Computed values

* hexagonal ordered Na0.5Li0.5Se (P63/mmc): PBE+D4 (remark: doubtful: it includes the strain energy of another functional's geometry) E_f -0.78 eV atom⁻¹
* alumotantite (aluminum tantalate), +2% uniaxial strain along [010], other dimensions held: PBEsol (remark: doubtful) directional harmonic mean hole mass ⟨1/mh*⟩⁻¹ 1.462 mₑ